Fe4Ni3H3 [R3] by DFT (r2SCAN) -> net moment 1.25 μB per atom
AgCuMnTe$_{2}$ (silver copper manganese telluride) [Cc, #9] by r2SCANh -> density 5.91 g/cm³